When an In atom (neighbours O at 2.10, 2.10, 2.12, 2.24 and 2.26 Å; nearest metal Ga at 3.18 Å; 2.59 Å from the defect) at interstitial H (charge +1; as a hydroxyl; nearest metals In at 2.6 Å, In at 2.6 Å, In at 2.8 Å, Ga at 2.8 Å and Ga at 3.0 Å) in amorphous In-Ga mixed oxide with a molar In-to-Ga ratio of 2:1 is calculated with LAK on r²SCAN geometries (remark: such values missed their lab check, which had only other elements; a learned potential made the glass), the nuclear quadrupole interaction constant C_Q(¹¹⁵In) is -215 MHz and the quadrupolar asymmetry is 0.23. When an In atom (bonded to 6 O; to 5 O without the defect; 2.75 Å from the defect) at interstitial H (charge -1; as a hydroxyl; nearest metals Ga at 2.5 Å, Ga at 2.6 Å, Ga at 2.6 Å, In at 2.8 Å and In at 2.8 Å) in amorphous 3:2:1 indium-gallium-zinc oxide is calculated with HSE06 on r²SCAN geometries (remark: such values missed their lab check, which had only other elements; a learned potential made the glass; it may ionize in a larger cell; metals trap two of the electrons, and in HSE06 such forms are almost never as stable as charge +1; includes a lasting rearrangement of the glass), the nuclear quadrupole interaction constant C_Q(¹¹⁵In) is 192 MHz. We ran LAK on r²SCAN geometries on an In atom (bonded to 5 O; 2.20 Å from the defect) at an O vacancy holding one H (charge +1; as H on metal; the missing O was bonded to 4 In; nearest metals In at 2.1 Å, In at 2.2 Å, In at 2.2 Å, In at 2.4 Å and In at 3.8 Å) in amorphous In-Zn oxide (In:Zn = 5:1) (remark: such values missed their lab check, which had only other elements; a learned potential made the glass; includes a lasting rearrangement of the glass) and found that its nuclear quadrupole interaction constant C_Q(¹¹⁵In) is 209 MHz. When an In atom (bonded to 6 O; 3.04 Å from the defect) at interstitial H (charge +1; as a hydroxyl; nearest metals Ga at 2.5 Å, In at 2.6 Å, In at 2.9 Å, In at 3.0 Å and In at 3.1 Å) in amorphous In-Ga mixed oxide with a molar In-to-Ga ratio of 3:1 is calculated with HSE06 on r²SCAN geometries (remark: such values missed their lab check, which had only other elements; a learned potential made the glass), the nuclear quadrupole interaction constant C_Q(¹¹⁵In) is -324 MHz.